Relaxed structures from a DFT study of interstitial Cu at the Zn core of the 30° Shockley partial in ZnSe (F-43m)

They can include metastable forms and reference structures, such as a clean host or a free molecule. Learned potentials proposed many of the starting structures, and made any amorphous part.

The defect in the dipole's cell (CuSe288Zn288, charge -2, net moment 1 μB), relaxed in r2SCAN:
577
Lattice="21.4935 -19.6491 0.9503 20.2659 19.6491 -1.1305 0 0 16.0278" pbc="T T T"
Zn 27.231 10.27 -0.527
Se 27.231 12.7 -0.479
Se 15.689 6.106 -0.388
Se 22.657 6.131 -0.37
Zn 18.003 6.92 -0.357
Zn 24.956 6.968 -0.438
Se 17.989 9.378 -0.379
Se 24.933 9.414 -0.437
Zn 13.332 10.174 -0.443
Zn 20.304 10.203 -0.378
Se 13.362 12.641 -0.433
Zn 15.687 13.454 -0.35
Zn 22.632 13.495 -0.379
Se 20.316 12.657 -0.344
Se 22.67 15.944 -0.302
Zn 18.076 16.754 -0.246
Zn 13.691 0.388 -0.041
Se 16.158 -3.698 0.143
Zn 18.446 -2.871 0.071
Zn 25.423 -2.87 0.085
Se 30.218 -3.613 0.182
Se 13.916 -6.975 0.338
Zn 30.193 -6.098 0.297
Zn 11.543 -2.866 0.291
Zn 9.288 -6.147 0.549
Se 9.27 -3.729 0.621
Zn 32.58 -2.906 0.582
Se 37.242 -3.735 0.692
Zn 30.725 0.643 0.698
Zn 4.725 -2.85 0.759
Se 39.717 -0.433 0.836
Se 4.815 -0.401 0.866
Zn 37.432 0.4 0.897
Se 32.867 -0.473 0.985
Zn 2.551 0.43 0.971
Zn 9.391 0.28 1.052
Se 37.57 2.854 1.104
Zn 5.122 3.68 1.2
Zn 33.036 3.757 1.212
Se 33.057 6.188 1.289
Se 9.814 2.763 1.364
Se 30.743 2.983 1.431
Zn 7.518 6.904 1.393
Zn 28.389 7.059 1.439
Se 12.163 6.045 1.526
Se 28.394 9.482 1.468
Zn 26.083 13.512 1.542
Zn 12.171 3.537 1.581
Zn 26.162 3.708 1.596
Se 26.118 6.158 1.561
Zn 14.479 6.879 1.604
Zn 21.492 6.938 1.638
Se 14.493 9.353 1.57
Se 21.466 9.391 1.624
Zn 16.813 10.177 1.623
Zn 23.776 10.222 1.579
Se 23.773 12.667 1.616
Se 16.952 2.846 1.71
Se 23.881 2.86 1.703
Zn 19.253 3.661 1.726
Se 19.185 6.117 1.652
Se 16.841 12.639 1.653
Zn 19.161 13.471 1.666
Se 19.216 15.928 1.748
Zn 21.54 16.774 1.716
Se 28.753 -0.374 1.775
Se 21.744 -0.426 1.895
Zn 17.143 0.395 1.899
Zn 24.022 0.41 1.854
Se 14.874 -0.43 1.963
Se 24.253 -16.765 2.124
Se 19.62 -3.691 2.085
Se 26.64 -3.663 2.109
Zn 14.971 -2.873 2.135
Zn 21.923 -2.874 2.063
Zn 28.958 -2.813 2.113
Zn 19.626 -15.953 2.164
Se 19.697 -13.499 2.225
Se 26.66 -13.501 2.225
Zn 22.02 -12.674 2.198
Se 22.041 -10.217 2.212
Zn 24.364 -9.401 2.221
Se 17.379 -6.957 2.231
Se 24.356 -6.941 2.178
Zn 19.684 -6.138 2.175
Zn 26.681 -6.127 2.215
Zn 15.103 -12.662 2.309
Se 29.018 -10.26 2.305
Se 15.098 -10.224 2.342
Zn 17.406 -9.401 2.257
Se 31.352 -6.956 2.326
Zn 12.747 -6.14 2.341
Se 12.701 -3.719 2.288
Zn 31.338 -9.435 2.387
Zn 10.454 -9.387 2.49
Se 10.443 -6.962 2.537
Zn 33.693 -6.199 2.517
Se 33.75 -3.735 2.594
Zn 8.133 -2.823 2.636
Se 5.828 -3.707 2.746
Zn 36.092 -2.917 2.703
Zn 40.87 0.414 2.848
Se 36.3 -0.454 2.901
Zn 6.019 0.372 2.876
Se 8.228 -0.462 2.983
Se 1.392 -0.416 2.965
Zn 34.022 0.331 3.009
Zn 36.47 3.69 3.132
Se 6.263 2.845 3.203
Se 34.096 2.857 3.236
Zn 31.888 7.015 3.293
Zn 8.663 3.51 3.381
Zn 29.522 3.846 3.375
Se 8.67 6.036 3.401
Se 29.563 6.266 3.417
Zn 10.986 6.881 3.507
Se 11.001 9.369 3.456
Zn 27.235 10.262 3.495
Se 27.233 12.692 3.533
Se 13.43 2.798 3.624
Se 27.309 2.89 3.603
Se 15.687 6.1 3.616
Se 22.662 6.128 3.643
Zn 18 6.917 3.649
Zn 24.963 6.959 3.579
Se 17.987 9.377 3.628
Se 24.937 9.406 3.576
Zn 13.327 10.173 3.565
Zn 20.302 10.203 3.63
Se 13.357 12.642 3.582
Zn 22.631 13.495 3.63
Zn 27.486 0.445 3.711
Se 20.438 2.852 3.741
Zn 15.726 3.634 3.689
Zn 22.736 3.676 3.714
Se 20.314 12.658 3.664
Zn 15.683 13.455 3.658
Se 22.668 15.945 3.708
Se 25.204 -0.416 3.846
Zn 18.074 16.754 3.761
Se 11.441 -0.514 3.86
Se 18.312 -0.422 3.921
Zn 20.597 0.401 3.895
Zn 13.649 0.324 3.97
Zn 23.1 -15.949 4.129
Se 16.15 -3.691 4.147
Se 23.114 -3.684 4.077
Zn 18.441 -2.869 4.079
Zn 25.43 -2.862 4.092
Se 20.767 -16.779 4.157
Se 23.17 -13.49 4.198
Zn 18.549 -12.681 4.236
Zn 25.503 -12.68 4.222
Se 25.527 -10.216 4.23
Zn 20.877 -9.406 4.216
Se 20.858 -6.953 4.181
Se 27.859 -6.942 4.235
Zn 16.208 -6.132 4.235
Zn 23.173 -6.137 4.174
Se 30.18 -3.628 4.185
Se 16.23 -13.511 4.307
Se 18.562 -10.229 4.255
Zn 27.859 -9.413 4.289
Se 13.911 -6.966 4.339
Zn 30.183 -6.108 4.305
Zn 11.562 -2.847 4.331
Zn 13.935 -9.399 4.351
Cu 32.085 1.594 4.375
Se 11.621 -10.202 4.477
Zn 9.284 -6.134 4.562
Se 9.27 -3.723 4.62
Zn 32.525 -2.97 4.575
Se 37.238 -3.734 4.703
Zn 4.723 -2.852 4.77
Se 39.717 -0.434 4.844
Se 4.81 -0.402 4.888
Zn 37.435 0.399 4.927
Se 32.816 -0.502 5.033
Zn 2.545 0.428 4.982
Se 37.574 2.854 5.12
Zn 5.109 3.685 5.192
Zn 33.042 3.864 5.326
Se 33.063 6.259 5.301
Se 9.895 2.768 5.436
Se 30.666 3.151 5.397
Zn 7.512 6.92 5.369
Se 12.182 6.089 5.532
Zn 28.411 7.014 5.461
Se 28.403 9.448 5.481
Zn 26.09 13.517 5.549
Zn 12.203 3.607 5.58
Zn 26.199 3.691 5.646
Se 26.131 6.141 5.576
Zn 14.5 6.9 5.608
Zn 21.492 6.939 5.646
Se 14.5 9.368 5.578
Se 21.467 9.392 5.63
Zn 16.818 10.186 5.629
Zn 23.777 10.225 5.586
Se 23.779 12.672 5.622
Se 28.552 -0.449 5.714
Se 16.948 2.847 5.713
Se 23.908 2.854 5.72
Zn 19.25 3.662 5.731
Se 19.184 6.118 5.659
Se 16.841 12.647 5.662
Zn 19.16 13.475 5.673
Zn 21.534 16.776 5.724
Zn 10.271 0.278 5.766
Se 19.211 15.931 5.757
Se 21.778 -0.42 5.904
Zn 17.142 0.397 5.912
Zn 24.075 0.402 5.864
Se 14.876 -0.433 5.981
Se 24.245 -16.765 6.129
Se 19.625 -3.685 6.089
Se 26.618 -3.692 6.12
Zn 21.929 -2.869 6.068
Zn 28.937 -2.84 6.14
Zn 19.629 -15.953 6.17
Se 19.696 -13.5 6.233
Se 26.656 -13.497 6.226
Zn 22.019 -12.677 6.206
Se 22.038 -10.221 6.22
Zn 24.361 -9.41 6.23
Se 24.347 -6.953 6.187
Se 17.383 -6.95 6.235
Zn 19.689 -6.133 6.181
Zn 26.669 -6.145 6.229
Zn 14.98 -2.873 6.154
Zn 15.125 -12.64 6.327
Se 15.104 -10.206 6.347
Se 29.017 -10.248 6.304
Zn 17.413 -9.392 6.264
Se 31.351 -6.946 6.335
Se 12.713 -3.736 6.307
Zn 30.636 0.668 6.334
Zn 31.339 -9.428 6.394
Zn 12.749 -6.157 6.357
Zn 10.455 -9.4 6.5
Se 10.443 -6.973 6.541
Zn 33.687 -6.17 6.528
Se 33.734 -3.701 6.603
Zn 8.164 -2.857 6.655
Zn 36.082 -2.893 6.706
Se 5.843 -3.697 6.753
Se 8.214 -0.436 6.91
Se 36.278 -0.438 6.91
Zn 5.984 0.447 6.882
Zn 40.861 0.415 6.861
Se 1.382 -0.414 6.973
Zn 33.983 0.379 7.086
Zn 36.432 3.694 7.136
Se 6.274 2.888 7.199
Se 34.125 2.862 7.252
Zn 31.891 7.018 7.343
Zn 8.672 3.627 7.367
Se 8.664 6.107 7.394
Se 29.579 6.222 7.453
Zn 10.999 6.895 7.521
Se 11.005 9.381 7.465
Zn 27.24 10.254 7.497
Se 27.235 12.687 7.538
Se 13.441 2.828 7.629
Se 27.354 2.834 7.635
Zn 29.584 3.795 7.612
Se 15.689 6.107 7.625
Se 22.666 6.126 7.647
Zn 24.968 6.959 7.585
Se 17.989 9.379 7.634
Se 24.938 9.406 7.58
Zn 13.329 10.186 7.572
Zn 20.303 10.205 7.636
Se 13.354 12.655 7.587
Zn 22.631 13.496 7.635
Se 20.438 2.852 7.744
Zn 15.747 3.645 7.701
Zn 22.736 3.673 7.715
Zn 18.003 6.921 7.657
Se 20.315 12.658 7.669
Zn 15.679 13.467 7.665
Se 22.669 15.945 7.71
Zn 27.534 0.346 7.805
Zn 18.064 16.758 7.769
Se 11.449 -0.467 7.937
Se 18.324 -0.422 7.925
Se 25.218 -0.425 7.892
Zn 20.609 0.402 7.895
Zn 13.691 0.388 7.973
Zn 23.101 -15.947 8.139
Se 23.109 -3.687 8.087
Zn 18.449 -2.869 8.086
Zn 25.425 -2.869 8.102
Se 20.768 -16.778 8.164
Se 23.174 -13.488 8.206
Zn 18.553 -12.676 8.247
Zn 25.51 -12.68 8.232
Se 25.533 -10.214 8.239
Zn 20.878 -9.404 8.225
Se 20.857 -6.952 8.189
Se 27.872 -6.937 8.244
Zn 16.212 -6.136 8.243
Zn 23.172 -6.139 8.182
Se 16.16 -3.696 8.157
Se 30.219 -3.589 8.196
Se 16.239 -13.503 8.317
Se 18.563 -10.224 8.263
Zn 27.867 -9.412 8.302
Zn 30.191 -6.07 8.312
Zn 11.544 -2.868 8.306
Zn 13.937 -9.404 8.365
Se 13.916 -6.972 8.352
Se 11.62 -10.2 8.493
Zn 9.289 -6.151 8.565
Se 9.271 -3.733 8.635
Zn 32.585 -2.87 8.632
Se 37.227 -3.723 8.709
Zn 30.8 0.661 8.658
Zn 4.724 -2.85 8.772
Se 4.813 -0.4 8.878
Se 39.706 -0.43 8.856
Zn 37.415 0.399 8.939
Zn 2.549 0.431 8.981
Se 32.931 -0.474 9.109
Zn 9.392 0.279 9.066
Se 37.576 2.857 9.118
Zn 5.121 3.682 9.213
Zn 33.043 3.768 9.287
Se 33.065 6.202 9.315
Se 9.814 2.763 9.377
Zn 7.518 6.908 9.406
Se 30.772 2.985 9.533
Se 12.162 6.045 9.539
Zn 28.418 7.016 9.474
Se 28.403 9.449 9.488
Zn 12.17 3.538 9.595
Zn 26.193 3.685 9.623
Se 26.134 6.139 9.579
Zn 14.478 6.881 9.615
Zn 21.494 6.937 9.649
Se 14.493 9.355 9.58
Se 21.466 9.39 9.635
Zn 16.811 10.179 9.634
Zn 23.776 10.22 9.591
Se 23.774 12.666 9.628
Zn 26.084 13.511 9.553
Se 16.953 2.846 9.722
Se 23.901 2.854 9.724
Zn 19.254 3.662 9.737
Se 19.186 6.117 9.664
Se 16.84 12.641 9.662
Zn 19.16 13.473 9.677
Zn 21.538 16.775 9.727
Se 28.791 -0.358 9.824
Se 19.215 15.929 9.757
Se 21.768 -0.423 9.916
Zn 17.143 0.395 9.911
Zn 24.058 0.402 9.877
Se 14.875 -0.43 9.977
Se 24.253 -16.764 10.135
Se 19.624 -3.687 10.1
Se 26.649 -3.66 10.122
Zn 14.971 -2.874 10.149
Zn 21.928 -2.871 10.077
Zn 28.965 -2.781 10.139
Zn 19.625 -15.952 10.176
Se 19.701 -13.497 10.24
Se 26.66 -13.499 10.239
Zn 22.022 -12.672 10.212
Se 22.044 -10.215 10.227
Zn 24.367 -9.398 10.235
Se 17.381 -6.953 10.245
Se 24.36 -6.939 10.192
Zn 19.687 -6.134 10.189
Zn 26.685 -6.12 10.229
Zn 15.11 -12.654 10.334
Se 29.019 -10.256 10.319
Zn 17.409 -9.396 10.272
Se 31.351 -6.943 10.339
Se 12.701 -3.721 10.303
Se 15.102 -10.216 10.358
Zn 31.336 -9.423 10.401
Zn 12.746 -6.142 10.357
Zn 10.454 -9.394 10.514
Zn 33.688 -6.179 10.546
Se 10.442 -6.967 10.554
Se 33.741 -3.723 10.645
Zn 8.133 -2.823 10.649
Zn 36.075 -2.896 10.725
Se 5.828 -3.708 10.758
Se 36.281 -0.439 10.949
Zn 6.019 0.373 10.887
Zn 40.874 0.415 10.86
Se 8.227 -0.463 10.996
Se 1.395 -0.415 10.976
Zn 34.001 0.436 11.105
Zn 36.458 3.699 11.141
Se 6.262 2.846 11.216
Se 34.155 2.885 11.269
Zn 31.895 7.001 11.333
Zn 8.662 3.511 11.394
Se 8.67 6.037 11.414
Zn 29.583 3.782 11.497
Se 29.578 6.221 11.468
Zn 10.986 6.882 11.52
Se 11.002 9.369 11.467
Zn 27.236 10.258 11.5
Se 27.233 12.689 11.542
Se 13.429 2.797 11.636
Se 27.332 2.883 11.644
Se 15.686 6.099 11.627
Zn 24.967 6.955 11.587
Se 17.987 9.377 11.639
Se 24.937 9.403 11.585
Zn 13.328 10.169 11.578
Zn 20.301 10.204 11.64
Se 13.363 12.634 11.594
Zn 22.63 13.496 11.64
Zn 27.535 0.437 11.748
Zn 15.725 3.634 11.699
Zn 22.736 3.676 11.719
Se 22.663 6.128 11.653
Zn 17.998 6.917 11.659
Se 20.314 12.658 11.674
Zn 15.686 13.455 11.669
Se 22.668 15.945 11.719
Se 20.437 2.852 11.752
Zn 18.078 16.753 11.773
Se 11.439 -0.515 11.872
Se 18.314 -0.422 11.932
Se 25.243 -0.414 11.884
Zn 20.598 0.402 11.903
Zn 13.647 0.323 11.982
Zn 23.103 -15.947 12.141
Se 23.119 -3.68 12.092
Zn 18.441 -2.869 12.093
Zn 25.436 -2.862 12.099
Se 20.772 -16.777 12.168
Se 23.174 -13.487 12.212
Zn 25.506 -12.676 12.236
Se 25.532 -10.211 12.244
Zn 20.881 -9.401 12.231
Se 20.862 -6.948 12.195
Se 27.87 -6.931 12.249
Zn 16.207 -6.133 12.249
Zn 23.178 -6.134 12.187
Se 16.15 -3.692 12.161
Se 30.21 -3.601 12.205
Se 16.246 -13.499 12.324
Zn 18.556 -12.672 12.252
Se 18.567 -10.221 12.27
Zn 27.863 -9.403 12.303
Zn 30.193 -6.079 12.318
Zn 11.561 -2.848 12.344
Zn 13.933 -9.402 12.369
Se 13.911 -6.969 12.355
Se 11.621 -10.212 12.498
Zn 9.283 -6.134 12.576
Se 9.269 -3.723 12.633
Zn 32.555 -2.846 12.633
Se 37.245 -3.736 12.709
Zn 4.723 -2.85 12.781
Se 4.812 -0.401 12.9
Se 39.736 -0.437 12.86
Zn 37.46 0.404 12.93
Se 32.718 -0.398 13.035
Zn 2.548 0.429 12.993
Se 37.595 2.859 13.127
Zn 5.109 3.686 13.205
Zn 33.041 3.755 13.288
Se 33.057 6.192 13.321
Se 9.895 2.767 13.449
Zn 7.512 6.921 13.383
Se 30.733 3.015 13.495
Se 12.182 6.087 13.544
Zn 28.407 7.027 13.468
Se 28.399 9.459 13.492
Zn 12.203 3.606 13.592
Se 26.127 6.147 13.589
Zn 14.501 6.895 13.621
Se 14.502 9.362 13.59
Se 21.465 9.394 13.641
Zn 16.82 10.182 13.642
Zn 23.775 10.226 13.593
Se 23.777 12.673 13.633
Zn 26.088 13.52 13.556
Se 16.944 2.847 13.725
Se 23.897 2.857 13.732
Zn 19.245 3.663 13.739
Zn 26.184 3.696 13.651
Se 19.181 6.119 13.67
Zn 21.489 6.941 13.653
Se 16.845 12.642 13.672
Zn 19.164 13.472 13.686
Zn 21.538 16.775 13.737
Se 28.611 -0.428 13.818
Zn 10.27 0.278 13.778
Se 19.217 15.928 13.768
Se 21.772 -0.421 13.915
Zn 17.138 0.397 13.922
Zn 24.063 0.408 13.867
Se 14.873 -0.434 13.993
Se 24.245 -16.764 14.143
Se 19.624 -3.687 14.103
Se 26.627 -3.681 14.135
Zn 21.928 -2.87 14.08
Zn 30.75 0.657 14.099
Zn 19.64 -15.95 14.184
Se 19.704 -13.496 14.247
Se 26.656 -13.496 14.24
Zn 22.025 -12.673 14.22
Se 22.042 -10.217 14.234
Zn 24.365 -9.405 14.244
Se 17.381 -6.954 14.249
Se 24.353 -6.947 14.201
Zn 19.687 -6.135 14.194
Zn 26.676 -6.139 14.239
Zn 14.979 -2.874 14.167
Zn 28.952 -2.855 14.154
Zn 15.103 -12.659 14.335
Se 29.018 -10.248 14.317
Zn 17.407 -9.399 14.277
Se 31.355 -6.949 14.344
Se 12.712 -3.736 14.321
Se 15.099 -10.22 14.362
Zn 31.341 -9.43 14.405
Zn 12.748 -6.157 14.371
Zn 10.454 -9.399 14.513
Zn 33.693 -6.181 14.536
Se 10.442 -6.972 14.555
Se 33.755 -3.719 14.614
Zn 8.162 -2.856 14.668
Zn 36.096 -2.911 14.717
Se 5.841 -3.695 14.765
Se 36.295 -0.453 14.911
Se 8.214 -0.435 14.923
Zn 5.983 0.447 14.896
Zn 40.876 0.416 14.873
Se 1.393 -0.416 14.988
Zn 34.013 0.366 14.999
Zn 36.447 3.693 15.133
Se 6.274 2.888 15.213
Se 34.152 2.839 15.252
Zn 31.895 7.013 15.332
Zn 8.671 3.626 15.381
Se 8.664 6.105 15.408
Zn 29.582 3.843 15.487
Se 29.569 6.261 15.471
Zn 10.999 6.891 15.534
Se 11.006 9.376 15.477
Se 13.441 2.828 15.643
Se 27.345 2.869 15.649
Zn 15.747 3.644 15.716
Zn 22.72 3.679 15.722
Zn 27.47 0.4 15.824
Se 20.427 2.852 15.755
Se 11.449 -0.465 15.95
Se 18.315 -0.424 15.936
Se 25.193 -0.425 15.902
Zn 20.596 0.403 15.901
Se 23.108 -3.686 16.1
Se 20.772 -16.777 16.183
Zn 23.104 -15.947 16.155
Se 23.175 -13.487 16.221
Zn 25.511 -12.681 16.246
Zn 20.877 -9.404 16.237
Se 20.857 -6.952 16.202
Zn 23.172 -6.139 16.195
Se 16.24 -13.506 16.326
Zn 18.552 -12.676 16.256
Se 18.563 -10.225 16.276
Se 25.532 -10.215 16.253
Zn 27.866 -9.417 16.315
Se 27.87 -6.94 16.258
Zn 16.211 -6.138 16.256
Zn 13.936 -9.406 16.375
Se 11.621 -10.204 16.504
